DFT results

Task: estimate the r2SCAN+rVV10 result for Ba4Pu2HfO10 in P21/c.
Answer: calculated E_gap 0.88 eV

Task: estimate the HSE06 result for SnZnK₂O₄ in I4̄.
Answer: calculated E_gap 3.55 eV

Task: estimate the DD-RSH-CAM with spin-orbit coupling result for Bi2MgO4 in P42/mbc.
Answer: calculated E_gap 4.05 eV

Q: What does HSE06 give for KSiON in P2₁2₁2₁?
A: The calculated E_gap is 4.64 eV.

Q: What does r2SCAN+U+rVV10 give for Mn₃Pb₂O₈ in C2/m?
A: The calculated E_gap is 1.30 eV.

Q: What does HSE06 give for GaHgS₂Cl in Pca2₁?
A: The calculated E_gap is 2.78 eV.

Task: estimate the GW (G0W0 from r2SCAN) result for WRb₂O₄ in C2/m.
Answer: calculated E_gap 7.30 eV

Task: estimate the HSE06 result for Re₂ZnO₈ in P3̄m1.
Answer: calculated E_gap 5.67 eV

Q: What does HSE06 give for C₁₂F₁₀ in Fdd2?
A: The calculated E_gap is 4.93 eV.

Task: estimate the HSE06 result for zincblende ZnS in F4̄3m.
Answer: calculated E_gap 3.43 eV
Experimentally, it has a band gap of 3.68 eV (cubic, 298 K).

Q: What does HSE06 give for PuB₂O₆ in C2/c?
A: The calculated E_gap is 3.59 eV.

Task: estimate the HSE06 result for Dy₃CdO₂B₂H₈Br₄F in P3 (remark: 4f levels left out).
Answer: calculated E_gap 4.61 eV

Q: What does HSE06 give for In₂BaGeN₄ in I4̄2m?
A: The calculated E_gap is 0.91 eV.

Task: estimate the DD-r2SCANH with spin-orbit coupling result for Hg3W8Se16 in P-3m1.
Answer: calculated E_gap 1.54 eV

Task: estimate the HSE06 result for Pt₃Ca₂O₈ in R3̄m.
Answer: calculated E_gap 2.91 eV

Task: estimate the HSE06 result for BeCuAgSiTe₄ in I4̄.
Answer: calculated E_gap 1.84 eV

Q: What does r²SCAN give for Ta₄Zr₃Ba₈O₂₄ in R3̄m?
A: The calculated E_gap is 3.54 eV.

Q: What does HSE06 give for VIrO₄ in Cmcm?
A: The calculated E_gap is 1.82 eV.

Q: What does HSE06 give for CoMnScSbO6 in R3?
A: The calculated E_gap is 3.25 eV.

Task: estimate the r2SCANh result for TcW₇Lu₁₅PbO₄₈ in P1.
Answer: calculated E_gap 1.39 eV

Task: estimate the HSE06 result for ZnGdRbSe₃ in Cmcm.
Answer: calculated E_gap 3.03 eV

Q: What does HSE06 give for Mg4SbTe2Br in I-42m?
A: The calculated E_gap is 2.31 eV.

Task: estimate the r²SCAN result for Zr₄Sc₂GeSe₁₂ in C2/m.
Answer: calculated E_gap 0.76 eV

Task: estimate the HSE06 with spin-orbit coupling result for Ag₃CsSe₂ in C2/m.
Answer: calculated E_gap 0.93 eV

Task: estimate the HSE06 result for SnAl₂ZnP₄ in I4̄.
Answer: calculated E_gap 2.05 eV

Q: What does HSE06 give for SbTe2F6 in P-1?
A: The calculated E_gap is 1.18 eV.

Q: What does HSE06 give for AlCuSi₂TeS₅ in P2?
A: The calculated E_gap is 2.32 eV.

Task: estimate the HSE06+D3 result for AlZn₂CsTe₄ in P3₂21.
Answer: calculated E_gap 2.11 eV

Q: What does PBE0 give for CuAu-ordered InCuS₂?
A: The calculated E_gap is 1.85 eV.
Measurements on InCuS2 (tetragonal, I-42d) find a band gap of 1.5 eV (direct).

Task: estimate the HSE06 result for ordered Na₀.₅Li₀.₅NbTe₂ in Pnnm.
Answer: calculated E_gap 0.88 eV

Task: estimate the HSE06 result for ordered Hf₀.₇₅Ti₀.₂₅SiO₄ in P4̄m2.
Answer: calculated E_gap 4.17 eV

Task: estimate the HSE06 result for ordered GeSe₁.₅S₀.₅ in C2.
Answer: calculated E_gap 2.50 eV